Simulation summary

Compound	Space group	System	Functional	Remark	Result
Ag2GeF6	P2_1/c, No. 14	-	r2SCAN meta-GGA	-	isochoric specific heat at 298 K 0.471 J/(g K)
Tb3ONSe2	C2/m, No. 12	for T = 300 K	r2SCAN meta-GGA	-	median free path (heat carriers) 30 nm; median speed (heat carriers) 2.1 km/s; median lifetime (heat carriers) 14 ps
SrSiP2	I-42d, No. 122	-	r2SCAN meta-GGA	-	electronic permittivity 8.50; ionic permittivity 6.95; refractive index 2.92; birefringence 0.217; reflectance below the gap 0.239; electronic polarisability 15.7 Å³ per formula unit
CrTmO4	I4_122, No. 98	-	r2SCAN+U and HSE06	signs depend on the cell's orientation	piezoelectric strain coefficient (d14) 2.4 pC/N
AgS2O7	P-1, No. 2	-	r2SCAN and HSE06	-	highest polar longitudinal frequency 1350 cm-1
D024 Pt3Ti	-	-	r2SCAN + SOC	The undoped crystal's own electrons and holes change the coefficient by 10 μV/K or more up to 10²¹ per cm³ at 300 K, up to 10²¹ at 600 K and up to 10²¹ at 900 K, and the second set's often at heavier doping and lower temperature too. Those values, of which some even have their sign reversed, hang on the overlap, and on giving electrons and holes the same relaxation time. HSE06 gives these bands no gap	undoped Seebeck coefficient (300 K) -8 μV/K; undoped Seebeck coefficient (600 K) 23 μV/K; undoped Seebeck coefficient (900 K) 42 μV/K
Sr2Np2O7	P21/m	-	r2SCAN meta-GGA	-	mean on site force constant (Sr) 116 N/m; mean on site force constant (Np) 497 N/m; mean on site force constant (O) 152 N/m
CaNiS2O8	C2/m, No. 12	-	r2SCAN+U and HSE06	has imaginary modes	electronic permittivity 2.66; refractive index 1.63; birefringence 0.023; reflectance below the gap 0.057; electronic polarisability 12.4 Å³ per formula unit; highest polar longitudinal frequency 1284 cm-1